Calculated properties

Li4OBrI (#107); HSE; formation energy: -1.68 eV/atom
GaAl2BAs4 (P3m1); optB88-vdW (remark: doubtful: it includes the strain energy of another functional's geometry); formation energy: -0.21 eV/atom
GaAlAs2 (Pmm2); r2SCAN+D4; formation energy: -0.53 eV/atom
Al2Pt6B (#225); HSE (remark: doubtful: it includes the strain energy of another functional's geometry); formation energy: -0.73 eV/atom
Ta2TiCN2 (#164); WC; formation energy: -1.25 eV/atom
ordered In0.75Ga0.25N (#6); PET-MAD-S 1.6+D3(BJ) (machine-learned potential); formation energy: -0.27 eV/atom
In4PAs2Sb (#111); SCAN+rVV10; formation energy: -0.23 eV/atom
CdBaOPo (#186); GGA-PBEsol; formation energy: -1.44 eV/atom